Simulation summary

tetragonal ScRh2Pt [P4/mmm, tetragonal] was studied in DFT-r2SCAN, where its Sc-site V_zz equals 0.34 ×10²¹ V/m², its asymmetry parameter of the electric field gradient at Sc equals 0.00, its Sc NQCC (absolute value) equals 1.81 MHz, its position of the highest-frequency peak in the scandium NQR spectrum equals 0.387 MHz, its Rh-site V_zz equals -4.44 ×10²¹ V/m² and its asymmetry parameter of the electric field gradient at Rh equals 0.44.